Q: What does PBEsol give for tetragonal V₂N (divanadium nitride) (space group I4₁/amd)?
A: The average DOS within approximately ±0.2 eV of the Fermi level is 0.882 states/eV per atom.

Task: estimate the PBE result for tetragonal PtSi₄(101) surface (space group P4/nbm) (3.6 Å thick) (remark: doubtful).
Answer: average DOS within approximately ±0.2 eV of the Fermi level 0.271 states/eV per atom

Q: What does PBE give for hexagonal ordered Ta₀.₅Nb₀.₅N(112̄0) surface (space group P6̄m2) (4.4 Å thick)?
A: The average DOS within approximately ±0.2 eV of the Fermi level is 0.717 states/eV per atom.

Task: estimate the PBE+rVV10L result for monoclinic PtSSe (space group P2₁/m) (remark: doubtful).
Answer: average DOS within approximately ±0.2 eV of the Fermi level 0.161 states/eV per atom

Q: What does SCC-DFTB (tight binding) give for hcp silver(0001) surface (space group P6₃/mmc) (16.4 Å thick)?
A: The average DOS within approximately ±0.2 eV of the Fermi level is 0.345 states/eV per atom.

Q: What does revPBE give for orthorhombic TiAl₄ (space group Immm)?
A: The average DOS within approximately ±0.2 eV of the Fermi level is 0.672 states/eV per atom.

Q: What does PBE give for trigonal MoGaSi(0001) surface (space group P3₂12) (8.8 Å thick)?
A: The average DOS within approximately ±0.2 eV of the Fermi level is 0.672 states/eV per atom.

Q: What does r²SCAN+rVV10 give for the (010) surface of V3Ga (space group Cmmm) (8.3 Å film)?
A: The average DOS within approximately ±0.2 eV of the Fermi level is 0.933 states/eV per atom.

Q: What does PBEsol give for orthorhombic W₂Co₂CSe(100) surface (space group Pmn2₁) (5.7 Å thick)?
A: The average DOS within approximately ±0.2 eV of the Fermi level is 0.947 states/eV per atom.

Q: What does LDA give for hexagonal ZrMo₂N₃(101̄0) surface (space group P6₃22) (13.0 Å thick)?
A: The average DOS within approximately ±0.2 eV of the Fermi level is 0.385 states/eV per atom.

Task: estimate the AM05 result for trigonal CaV₂As₂ (space group P3̄m1).
Answer: average DOS within approximately ±0.2 eV of the Fermi level 0.489 states/eV per atom

Q: What does PBE give for orthorhombic CoNiSi₄(100) surface (space group Pmmn) (7.5 Å thick)?
A: The average DOS within approximately ±0.2 eV of the Fermi level is 0.409 states/eV per atom.

Task: estimate the PBEsol result for tetragonal MoGeSi (space group I4mm).
Answer: average DOS within approximately ±0.2 eV of the Fermi level 0.126 states/eV per atom, G_Hill 167.6 GPa, modulus of elasticity (Hill average) 392.5 GPa, elastic modulus C11 378.1 GPa, elastic modulus C12 113.8 GPa and elastic modulus C13 93.66 GPa

Q: What does PBE give for the (010) surface of MnFeCo2 (space group Imm2) (6.0 Å film)?
A: The average DOS within approximately ±0.2 eV of the Fermi level is 1.029 states/eV per atom, the spin polarization around the Fermi energy is -36.98 % and the maximum local spin moment is 3.430 μB.

Task: estimate the PBE result for a thin film exposing the (110) face of HfCd (parent-cubic {100} orientation, with a thickness of about 9 Å).
Answer: average DOS within approximately ±0.2 eV of the Fermi level 0.793 states/eV per atom

Q: What does PBE give for a (010) film of CoNiSi2 (about 12 Å thick (on the ordered crystal's own axes), with Pt for the outermost Co)?
A: The average DOS within approximately ±0.2 eV of the Fermi level is 0.408 states/eV per atom.

Q: What does PBE give for the (111) surface of In (space group Im-3m) (6.4 Å film)?
A: The average DOS within approximately ±0.2 eV of the Fermi level is 0.505 states/eV per atom.

Task: estimate the r2SCAN result for hexagonal TaMoC₂(112̄0) surface (space group P6̄m2) (4.4 Å thick) (remark: doubtful).
Answer: average DOS within approximately ±0.2 eV of the Fermi level 0.587 states/eV per atom

Q: What does r2SCAN give for W (tungsten)?
A: The average DOS within approximately ±0.2 eV of the Fermi level is 0.386 states/eV per atom and the average band velocity magnitude at EF is 8.347 10⁵ m/s.

Q: What does PBE give for tetragonal HfVNiSi₂(100) surface (space group I4̄m2) (5.6 Å thick)?
A: The average DOS within approximately ±0.2 eV of the Fermi level is 0.994 states/eV per atom.

Task: estimate the r2SCAN result for orthorhombic TaWMo(100) surface (space group Fmm2) (6.4 Å thick).
Answer: average DOS within approximately ±0.2 eV of the Fermi level 1.222 states/eV per atom

Task: estimate the PBE result for tetragonal ordered Zr₀.₅Ti₀.₅N(110) surface (space group P4/mmm) (8.8 Å thick).
Answer: average DOS within approximately ±0.2 eV of the Fermi level 0.491 states/eV per atom

Q: What does PBEsol give for TaMn₂ Laves phase(101̄0) surface (4.1 Å thick) (remark: doubtful)?
A: The average DOS within approximately ±0.2 eV of the Fermi level is 2.160 states/eV per atom.

Q: What does LDA give for rhombohedral LiMoC₂(112̄0) surface (space group R3̄m) (6.1 Å thick)?
A: The average DOS within approximately ±0.2 eV of the Fermi level is 0.256 states/eV per atom.